Calculated properties

r2SCAN+SOC run on YCu2Al3 in P6/mmm, Al-site Hg (HgAl), 1/18 substitution finished: density of states within about 0.4 eV of the Fermi energy = 0.245 states/eV per atom
WC run on Ti4RuNi3Si4 in Pm finished: density of states within about 0.4 eV of the Fermi energy = 0.700 states/eV per atom